Simulation summary

A free-standing 1.35 nm diameter [100] nanowire of CuAl2 (I4/mcm) (60 atoms per repeat, as Al40Cu20, 300 K, current along the wire) was studied in DFT (r2SCAN) (remark: not checked against measurements; partly reconstructed from the ideal cut), where its ratio to the bulk's conductivity (at the same constant relaxation time) equals 0.180.
Within PBEsol + non-self-consistent spin-orbit coupling on rescaled r2SCAN geometries, a free-standing wire, 0.44 nm across and running along [110], of rhodium silicide (#198) (8 atoms/cell, cell formula Rh4Si4, 300 K, I ∥ wire axis) (remark: not checked against measurements; partly reconstructed from the ideal cut; run without spin, though it may be magnetic) is found to have a ratio to the bulk's conductivity (at the same constant relaxation time) of 11.0.